Calculated properties

Crystal	Symmetry	System	Functional	Remark	Formation energy [eV per atom]
YInAl$_2$O$_6$	Cm, #8	-	r2SCAN meta-GGA	-	-2.91
PtNi$_3$	I4/mmm, #139	FM spin arrangement	SCAN+rVV10	doubtful: it includes the strain energy of another functional's geometry	-0.13
BaCa$_3$O$_{12}$	C2, #5	-	DFT-LDA	doubtful: it includes the strain energy of another functional's geometry	-1.74
NiGaO$_3$	P6$_3$/mmc, #194	-	WC	doubtful: it includes the strain energy of another functional's geometry	-1.17
Cd$_7$S$_5$SeTe	R3m, #160	-	r2SCAN meta-GGA	-	-0.63
Hf$_2$TiSe$_6$	R$\bar{3}$, #148	-	rMS-RPBEl	doubtful: it includes the strain energy of another functional's geometry	-1.21
Cr11Si5	Pm-3m	-	DFT-LDA	doubtful: it includes the strain energy of another functional's geometry	-0.09
RuRhNi3Al5	P4mm	-	GGA-PBEsol	-	-0.76
B$_4$BiAsSb$_2$	Amm2, #38	-	vdW-DF2	-	0.53
Cu$_3$GeTe$_4$	I$\bar{4}$2m, #121	-	HSE06 hybrid DFT	-	-0.19
La$_4$O$_3$	I4/mmm, #139	-	r2SCAN meta-GGA	-	-2.63
MgTiPt4Ga2	Amm2	-	r2SCAN meta-GGA	-	-0.82
TiFe$_2$In	P4/mmm, #123	-	SevenNet-0 (machine-learned potential)	doubtful: it relaxed to a cell whose proportions differ from the given one's by over 8%	-0.11
UCu$_2$As$_2$	P$\bar{3}$m1, #164	-	GGA-PBEsol	-	-0.30
Sr$_4$HgPb$_2$	R$\bar{3}$m, #166	-	AM05	doubtful: it includes the strain energy of another functional's geometry	-0.56
V$_4$FeZn	P4/mmm, #123	-	r2SCAN meta-GGA	doubtful: it includes the strain energy of another functional's geometry	0.03
TlKS	Pnma	-	MS-PBEl	-	-0.71
LiScPb$_2$O$_6$	R3, #146	-	DFT-LDA	doubtful: it includes the strain energy of another functional's geometry	-2.05
ScBiS	P4/nmm, #129	-	DFT-LDA	doubtful: it includes the strain energy of another functional's geometry	-1.01
SnBiTe$_3$	R$\bar{3}$, #148	-	r2SCAN meta-GGA	doubtful: it includes the strain energy of another functional's geometry	-0.21
Mg$_5$Zn	Amm2, #38	-	HSE06 hybrid DFT	-	0.00
TaTi$_3$Al$_8$	Cm, #8	-	revTPSS	doubtful: it includes the strain energy of another functional's geometry	-0.40
ZrAuAg	I4mm, #107	-	HSE06 hybrid DFT	-	-0.34
Pb$_3$Sn$_2$Se$_5$	I4/mmm, #139	-	GGA-PBEsol	-	-0.50